WMo2 (I4/mmm), (110) surface, 6.7 Å film by PBEsol → E_surf 3.37 J m⁻²
Ga4AlSb5(11-20) slab (#160), 6.5-Å-thick slab by PBEsol → E_surf 0.58 J m⁻²
TiO2(001) slab (#62), 4.5-Å-thick slab by PET-MAD-S 1.6 (machine-learned potential) → E_surf 0.83 J m⁻²; vs experiment: TiO2 (rutile, P42/mnm): mean surface energy 2.2 J/m² (anhydrous surface)
Pd2Au3Ag(010) slab (#12), 12.8-Å-thick slab by EAM (force field) → E_surf 1.45 J m⁻²
MoCoSi(110) slab (#216), 3.9-Å-thick slab by PBEsol → E_surf 2.38 J m⁻²
ZrTiO4(100) slab (#12), 6.1-Å-thick slab by MACE-MPA-0 (machine-learned potential) → E_surf 0.52 J m⁻²
ZrN(10-10) slab (#194), 11.0-Å-thick slab by PET-OMat-S (machine-learned potential) → E_surf 1.51 J m⁻²
NiFe(110) slab (#129), 7.0-Å-thick slab by LDA (remark: doubtful: it includes the strain energy of another functional's geometry) → E_surf 3.16 J m⁻²
HfNb2VC4 (R3m), (11-20) surface, 7.9 Å film by PBEsol (remark: doubtful: it includes the strain energy of another functional's geometry) → E_surf 3.45 J m⁻²
In3GaSb4(010) slab (#8), 9.3-Å-thick slab by r2SCAN (remark: doubtful: it includes the strain energy of another functional's geometry) → E_surf 0.44 J m⁻²
baddeleyite-type HfO2(010) slab, 5.2-Å-thick slab by PBEsol (remark: doubtful: the cell's symmetry or starting geometry may have kept it from a lower structure) → E_surf 2.66 J m⁻²
SrHfO3 (Pnma), (100) surface, 8.7 Å film by r²SCAN+D3(BJ)-ATM → E_surf 1.61 J m⁻²
ZrSi2 (Cmcm), (110) surface, 3.6 Å film by PET-OMat-S (machine-learned potential) → E_surf 1.73 J m⁻²
SrCuSb(11-20) slab (#194), 6.7-Å-thick slab by PBEsol → E_surf 0.92 J m⁻²
LaPtGe(110) slab (#109), 4.6-Å-thick slab by PBEsol (remark: doubtful: it includes the strain energy of another functional's geometry) → E_surf 1.12 J m⁻²
Co2Pd(11-20) slab (#164), 6.6-Å-thick slab by PBE → E_surf 1.82 J m⁻²